Hg₂MgLi₄Ge in R3m, Al replacing Hg (Al_Hg) (8-fold site), sublattice concentration 1/8
functional: PBEsol
lattice constant a: 4.570 Å
lattice constant c: 22.69 Å
mean distance from the doped site to its 8 nearest neighbours: 2.797 Å
change in volume per atom: -0.276 %

RuTiO₄ in Cmmm
functional: r²SCAN
density of states within about 0.4 eV of the Fermi level: 0.378 states/eV per atom
spin polarisation near the Fermi level: -80.49 %
largest spin moment on one atom: 1.508 μB